Calculated properties

[RPBE-D3//r2SCAN+rVV10] MgCp2 adsorbed on Si0.5Ge0.5(100), with OH on each dimer's Si and H on its Ge, on alternate sides of the row, associative (non-dissociative) adsorption at 0.82 nm⁻² (remark: not checked against measurements; one random arrangement of the alloy): adsorption energy (negative if bound) = -0.75 eV
[binary-encounter-Bethe (BEB) theory on G0W0 levels//ωB97X-D3(BJ)] gaseous POF3, name: phosphoryl fluoride (remark: not checked against measurements): electron energy at the ionization cross section maximum = 112 eV
[r2SCAN] a-In–Ga–Zn–O with cation ratio In:Ga:Zn = 2:3:1, In atom (bonded to 6 O; 3.44 Å from the defect) at an O vacancy with one H 5.5 Å away (charge +1; as H on metal; the missing O was bonded to 1 In and 2 Ga; the metals nearest to the vacant site are Ga at 1.8 Å, Ga at 2.1 Å, In at 2.3 Å, Ga at 2.8 Å and Ga at 3.3 Å) (remark: not checked against measurements; a learned potential made the glass; without the cell's charged background, about 0.2 eV higher per unit of positive charge; with the core hole its sign may differ): In 1s binding energy shift in the initial-state approximation, relative to the In mean in the pristine film = -0.25 eV, initial-state chemical shift of the In 1s XPS binding energy from the same atom's defect-free value = -0.02 eV
[r2SCAN-D4//ωB97X-D3(BJ)] reactant complex of the gas-phase abstraction Rh(MeCp)(chd) + OH → Rh(cyclo[C(CH2)CHCHCHCH])(chd) + H2O, doublet; chd: 1,3-cyclohexadiene (remark: not checked against measurements): ΔH_298 with respect to the isolated reactants = -98.8 kJ/mol
[PBEsol] α-cristobalite SiO2(101) with 4.9 single silanols per nm², band of the O-H stretch of weakly hydrogen-bonded OH bonded to Si (the lower in wavenumber of 2 such; one mode per cell) at the reacting site before the step O-SiMe3* + SiCl4 → O-SiCl3* + SiMe3Cl (earlier: SiMe3(NMe2) binds at O-H and loses NMe2 as HNMe2), 1.6 nm² cell (remark: such values missed their lab check in r2SCAN+rVV10): harm. freq. = 3506 cm⁻¹
[rev-vdW-DF2] sphalerite-type ZnS(110) with a 2:1 mix of molecular and dissociated (SH + H) H₂S, totaling one molecule per surface Zn, band of the less bonded S-H stretch of hydrogen-bonded SH2 bonded to Zn (one mode per cell) at the reacting site before the step S-H* + SiMe3(NMe2) → S-SiMe3* + HNMe2, cell area 1.2 nm²: mean bond length ⟨r⟩ of the stretching bonds = 1.377 Å
[PBEsol] B at the Σ7(111) twist GB in fcc Cu, solute coverage of one atom per 1.16 nm² (remark: only its sign in r2SCAN was checked against measurements): Rice-Wang strengthening energy per solute atom (positive = strengthening, negative = embrittling), solute left at its as-cleaved site = 0.96 eV
[r2SCAN] amorphous Ga-Zn-O with Ga:Zn = 1:5, Zn atom (bonded to 4 O; 3.88 Å from the defect) at an O vacancy (charge 0; the missing O was bonded to 1 Ga and 2 Zn; nearest metals Zn at 1.6 Å, Zn at 1.6 Å, Ga at 2.4 Å, Zn at 2.7 Å and Zn at 2.8 Å) (remark: not checked against measurements; a learned potential made the glass; with the core hole its sign may differ): Zn 1s binding energy shift in the initial-state approximation, relative to the Zn mean in the pristine film = 0.04 eV, initial-state chemical shift of the Zn 1s XPS binding energy from the same atom's defect-free value = -0.03 eV
[harmonic transition-state theory on RPBE//rev-vdW-DF2] reaction Rh(CH2CHCHCH2)(Cp)* → Rh(CH2CHCHCH)(Cp)* + H* on Rh(111) precovered with 1.9 (Cp) per nm², surface cell area 1.57 nm² (remark: may be too fast, as any rise to the separated fragments isn't counted): log₁₀ of the reaction probability per gas-surface collision at 300 °C, without blocking by the layer = -24.0
[r2SCAN] amorphous In-Ga-O with In:Ga = 2:1, Ga atom (bonded to 5 O; 3.71 Å from the defect) at an O vacancy holding one H (charge -1; as H on metal; the missing O was bonded to 2 In and 2 Ga; nearest metals In at 1.9 Å, Ga at 1.9 Å, Ga at 2.1 Å, In at 2.6 Å and Ga at 3.5 Å) (remark: such values missed their lab check; a learned potential made the glass; metals trap two of the electrons, and in HSE06 such forms are almost never as stable as charge +1): ⁷¹Ga quadrupole coupling constant (C_Q) = 27.2 MHz, quadrupole asymmetry parameter η = 0.53
[HSE06 on r2SCAN geometries] amorphous In-Zn-O with In:Zn = 1:1, Zn atom (neighbours O at 1.93 and 1.95 Å; nearest metal Zn at 2.69 Å; 3.19 Å from the defect) with the most spin in its sphere at an O vacancy holding one H (charge 0; as H on metal; the missing O was bonded to 1 In and 2 Zn; nearest metals Zn at 1.8 Å, Zn at 1.9 Å, In at 2.7 Å, Zn at 3.2 Å and Zn at 3.7 Å) (remark: a learned potential made the glass; this form is never the stable one in HSE06): s-projected atomic spin population (PAW sphere) = 0.147 electrons, p-orbital spin population in the atom's PAW sphere = 0.074 electrons, net spin of d character in the atom's projector augmented-wave sphere = -0.007 electrons
[r2SCAN+rVV10//rev-vdW-DF2] the reaction 6 Al(C2H5)3(g) + 1/2 [ScI3]2(g) → Al3Sc(s) + 3 Al(C2H5)2I(g) + 6 C2H4(g) + 6 C2H6(g) (remark: this method missed its lab check, putting depositions too far uphill): electronic contribution to the reaction energy = 0.85 eV, Gibbs reaction energy at 200 °C, all gases at 1 bar each = -4.34 eV, Gibbs reaction energy at 300 °C, all gases at 1 bar each = -5.35 eV, Gibbs reaction energy at 400 °C, all gases at 1 bar each = -6.33 eV
[ωB97M-V/C-PCM//B3LYP-D4] aqueous cleavage of the Si-N bond of Si(SiH3)2(NH2)-NHSiH3 (a cluster model of silicon-rich nitride) by water, associative pathway in pure water, 3 extra explicit H2O (remark: this method missed its lab check; the change with temperature is unreliable; ωB97M-V's Si-N barriers are far below those from measured etch rates): log₁₀(k_TST/s⁻¹) per bond (pure H₂O, 80 °C) = -1.1, log₁₀(k_TST/s⁻¹) per bond (pure H₂O, 160 °C) = -0.2
[r2SCAN+rVV10] single Ti adatom on bare CoSi2(111), ending in a Si-Co-Si trilayer, prior to any reaction with the substrate (remark: this method missed its lab check): adsorption energy relative to the isolated gas-phase atom (positive = exothermic) = 6.48 eV
[PBEsol] cubic CaF₂, diffusion of Ca-site Zn via Ca vacancies, path: the lowest for long-range travel, charge -2 (remark: not checked against measurements): migration barrier = 1.62 eV
[r2SCAN+rVV10] Sr-Hf codoped zincblende GaN with 12.5% and 12.5% of the cations replaced, respectively, fully relaxed, single Ga₃₆Sr₆Hf₆N₄₈ SQS: V per cation = 25.46 Å^3
[a mean-field microkinetic model on r2SCAN+rVV10//rev-vdW-DF2 (worse than guessing on published processes)] thermal ALD of Ni on Ni(111) using Ni(acac)2 and NH₃, doses: 10 Pa for 2 s then 100 Pa for 10 s, with 5 s purges, acac: acetylacetonate (remark: this model missed its lab check; the model has no sink for the precursor's carbon, so any that stays limits growth; saturation is unsure, as dense layers rebuild the surface; self-limited growth): net growth per cycle (GPC) of Ni at 400 °C = 1.7 atoms/nm²
[DD-r2SCAN] bixbyite In2O3 (Ia-3), Mg on In's site next to a vacancy of O, on the In site with 6 O neighbours at a mean 2.19 Å, net spin 1 μB at charge +2 and 0 μB at charge +1, in a metastable form at charge +1 (remark: the host itself traps this carrier about as well): (2+/+) charge transition level above the VBM = 0.71 eV, (2+/+) charge transition level below the CBM = 2.81 eV
[r2SCAN-D4/SMD//B3LYP-D4] Zr(OH)₃–OZr(OH)₃ + H₃O⁺(aq) (Zr–O acid hydrolysis, ZrO₂ cluster model), no additional explicit waters, 1 M etchant, hydrolysis path (remark: this method missed its lab check; includes the metal's uptake of water; the metal may hold too few waters; with so few waters the separated reactants lie too high, so the etchant seems too reactive; forms with a further bridge, which can be much lower, were left out): ΔG(separated reactants → reactant complex) at 25 °C = -89.0 kJ/mol, activation free energy ΔG‡ for breaking the Zr-O bond at 25 °C (referenced to infinitely separated reactants) = -30.6 kJ/mol, G(product complex) − G(separated reactants) at 25 °C = -33.8 kJ/mol
[r2SCAN+rVV10] hydroxylated α-Al2O3(0001), with 15.3 bridging OH per nm², band of the O-H stretch of OH bonded to two Al (2 modes per cell) at the reacting site after the step O-SiMe3* + ZnEt2 → O-ZnEt* + SiMe3Et (earlier: SiMe3(NMe2) binds at O-H and loses NMe2 as HNMe2), 1.4 nm² cell (remark: the product may have lower forms): mean bond length ⟨r⟩ of the stretching bonds = 0.957 Å, Cartesian harmonic force constant k coupling the two atoms along their bond = 51.2 eV/Å²
[PBEsol ΔSCF on r2SCAN+rVV10 geometries] bare GaN (101̄0) substrate, surface Ga atom (bonded to 3 N, and to C of the adsorbate; 0.1 Å above the adsorbate-free surface's top heavy atom) beside intact adsorbed CO, adsorbate coverage of 1.01 per nm² (remark: its lab check passed, but had no case like this; its calibration, in a metal, may not carry over): EB(Ga 2p3/2) (adsorbate-free surface E_vac = 0, calibrated to one experimental line) = 1121.85 eV
[transition-state theory with Eckart tunneling on ωB97M-V//ωB97X-D3(BJ)] reaction of Mo(OH)₂Cl₃ with H₂O to form Mo(OH)₃Cl₂ and HCl in the gas phase (remark: this method missed its lab check on rates): log₁₀ reaction probability per collision (100 °C, high-pressure limit) = -6.6, log₁₀ reaction probability per collision (200 °C, high-pressure limit) = -6.2, log₁₀ reaction probability per collision (300 °C, high-pressure limit) = -6.0, log₁₀ reaction probability per collision (400 °C, high-pressure limit) = -5.8
[r2SCAN] amorphous In-Zn-O with In:Zn = 2:1, O atom (bonded to 3 In and 1 Zn; 3.86 Å from the defect) at an O vacancy (charge +2; the missing O was bonded to 2 In and 2 Zn; nearest metals Zn at 2.0 Å, In at 2.2 Å, Zn at 2.3 Å, In at 2.4 Å and In at 3.6 Å) (remark: not checked against measurements; a learned potential made the glass; includes a lasting rearrangement of the glass; without the cell's charged background, about 0.2 eV higher per unit of positive charge; with the core hole its sign may differ): O 1s binding energy shift in the initial-state approximation, relative to the O mean in the pristine film = -0.08 eV, initial-state chemical shift of the O 1s XPS binding energy from the same atom's defect-free value = -0.42 eV
[LDA] rutile TiO2 with 1 In for Ti and 1 V for Ti in 16 formula units, lowest arrangement found, stress-free, space group Cm, the ideal rutile cell's axes a ≤ b, single domain at 0 K and fixed strain (remark: the same calculation in r2SCAN+rVV10 missed its lab check; the cell is polar, so this may be a frozen ferroelectric's response; undoped rutile TiO2 comes out much too soft): c-axis relative permittivity between −1 and +1 MV/cm = 182, induced polarization P_ind at E = 1 MV/cm (along c, stiffer polarity) = 13.82 μC/cm2, energy storage density at 1 MV/cm in the stiffer direction along the c axis = 6.26 J/cm³, electric polarisation induced by a 1 MV/cm field in the more polarisable sense of the c axis = 18.17 μC/cm2, volumetric energy density stored on charging to 1 MV/cm along c with the softer bias polarity = 8.74 J/cm³
[HSE06] ordered PbZr₀.₅Ti₀.₅O₃ (R3m, No. 160), Ca-for-Pb substitution (Ca_Pb), site 3a, first coordination shell 9 × O, average site–O distance 2.77 Å (remark: this charge state isn't settled): shortest Ca–O bond length, q = 0 = 2.39 Å, distance of the Ca atom from the lattice site, charge 0 = 0.27 Å
[HSE06-D3(BJ)//r2SCAN+rVV10] fluorinated wurtzite ZnO(101̄0) with 11.9 F/nm², ligand transfer F* + CH3OH → OCH3* + HF, which hands OCH3 to a top Zn atom (originally bonded to 4 F and 1 O), 1.34 nm² surface cell (remark: r2SCAN+rVV10 missed its lab check on barriers; a higher saddle may lie on the way; the surface is metastable, as it has a lower form): intrinsic activation energy (relative to the adsorbed reactant) = 0.57 eV, energy of the transition state relative to the isolated reactants = -0.24 eV, activation energy of the reverse reaction, measured from the adsorbed products = 0.10 eV, overall barrier height with desorption, max(Ej − Ei) for state j after state i = 0.76 eV
[HSE06] ordered Hf₀.₅Zr₀.₅O₂ (Pc, No. 7), Ga-for-Hf substitution neighboring a Ti-for-Hf substitution (Ga_Hf–Ti_Hf), polar orthorhombic phase, Hf and Zr in alternate (001) planes, charge 0, spin 1/2, about C1 symmetry, nucleus: O with 1 Hf at 2.10 Å, 1 O at 2.17 Å, 1 Ti at 2.17 Å and 1 Zr at 2.22 Å, 2.17 Å from the atom with the most spin (remark: a lower, rearranged state exists): p-orbital spin population in the atom's PAW sphere = 0.401 electrons
[ωB97M-V//ωB97X-D3(BJ)] the gas-phase protolysis TaCl5 + HBr → TaBrCl4 + HCl (remark: this method missed its lab check on activation energies): enthalpic barrier at 298 K from infinitely separated reactants along the singlet reaction path = 18.2 kJ/mol
[DD-PBE0 on r2SCAN geometries] cobalt interstitial in amorphous GeS₂, charge q = +1, EF − E_VBM = Eg/2, mean of the per-cell minimum-energy sites (remark: not checked against measurements; a learned potential made the glass; the guest binds to a flaw of the glass in some cells): insertion energy relative to an isolated Co atom = -3.58 eV
[RPBE on r2SCAN geometries] NiSi2 (Fm-3m), Mo migration by the vacancy mechanism, on Ni's site, paired with a vacancy of Ni (remark: not checked against measurements): binding energy of the solute–vacancy pair (positive values mean binding) = 0.17 eV
[HISS] near-interface N_O in the SiO₂/Si₃N₄ system, 2-coordinated site (all Si) in amorphous SiO₂, 1.4 Å away from interface 2 (remark: one site in one model; shallow levels aren't counted): stable charge state at the a-Si₃N₄ VBM = 1 e, stable charge state with the Fermi level at the conduction band minimum of a-Si₃N₄ = -1 e
[r2SCAN+rVV10] polar Pca2₁ phase of Hf₀.₅Zr₀.₅O₂ doped with N on 3.12% of anion sites and compensated by vacancies on 1.56% of O sites, in-plane lattice fixed to the polar phase's (111) plane at +2% biaxial strain, most stable orientation of this phase, one Hf₁₆Zr₁₆O₆₁N₂ special quasirandom structure: effective coordination of Hf atoms = 6.6, d_mean(Hf), bond length = 2.145 Å, effective coordination of Zr atoms = 6.5, d_mean(Zr), bond length = 2.152 Å, effective coordination of O atoms = 3.4, d_mean(O), bond length = 2.149 Å